DFT results

Zr3Se4S2, nanosheet by DFT (PBE) (remark: doubtful: it includes the strain energy of another functional's geometry) => mixing enthalpy ΔH_mix with respect to ZrSe2 and ZrS2 in the same 2D structure -1.160 meV per atom